First-principles data

When a nanosheet of MnFeTe$_{2}$ (+1% uniaxial strain in its plane, at right angles to a shortest lattice vector) is calculated with PBE, the DOS within ~0.2 eV of E$_{F}$ is 0.607 states/eV per atom, the spin polarization near the Fermi level is 52.05 % and the highest spin moment of any atom is 2.006 μ_B.

We ran PBE on HgZn$_{2}$Te$_{3}$ in #186 and found that its electron band mass is 0.04 m₀.

We ran r2SCAN on a nanosheet of GeSnSSe$_{3}$ (on the lattice of TiSnSSe3) and found that its calculated E$_{g}$ (direct) is 0.646 eV.

We ran PBEsol on O3-NaRhO$_{2}$ (+0.75% biaxial strain in the (0001) plane) and found that its strain perpendicular to the (0001) plane is -0.669 %.

When CoCu in #166 is calculated with PBE, the DOS within ~0.2 eV of E$_{F}$ is 0.924 states/eV per atom, the average Fermi velocity is 3.623 10⁵ m/s, the spin polarization near the Fermi level is -63.53 %, the highest spin moment of any atom is 1.685 μ_B and the relative energy vs. the P-6m2 polymorph is -11.44 meV per atom.

We ran PET-MAD-S 1.6 (machine-learned potential) on WMoGeSi$_{3}$ in #99 (+1.2% biaxial strain in the (001) plane) and found that its V/N is 14.0 Å^3/atom.

We ran r2SCAN+rVV10 on In$_{4}$TeSe$_{2}$S in #156 (remark: without LO-TO splitting) and found that its highest phonon wavenumber at q = 0 (without LO–TO splitting) is 254 1/cm.

When Zn6SeTe5 in Cm is calculated with PBEsol, the enthalpy of formation is -0.44 eV per atom.